DFT results

1. InGaZnO₄ (amorphous), In atom (bonded to 5 O; 3.97 Å from the defect) at interstitial H (charge +1; as a hydroxyl; nearest metals Ga at 2.3 Å, Ga at 2.4 Å, Zn at 2.6 Å, Zn at 2.6 Å and Ga at 2.9 Å): r²SCAN (remark: such values missed their lab check, which had only other elements; a learned potential made the glass) ¹¹⁵In quadrupolar coupling constant C_Q -235 MHz, EFG tensor asymmetry 0.67